First-principles data

W2Mo2SSe7 (space group P3m1) by hybrid DFT (HSE06) => calculated direct gap E_g,dir 1.056 eV
TiWAl (space group P63/mmc) by MS2 => DOS within ~0.2 eV of E_F 0.510 states/eV per atom
Li7O2Cl3 (space group I4/mmm), at the lattice parameters of Li7O2Br3 by DFT (r2SCAN) => lowest ω_opt(Γ) (< 0 if imaginary) 58.63 1/cm, average ε_∞ 2.795, isotropically averaged refractive index n(λ → ∞) 1.672, linear birefringence (e-ray index minus o-ray index) -0.005
PdAuSb2 (space group P-3m1) by DFT (PBEsol) => V/N 21.7 Å³/atom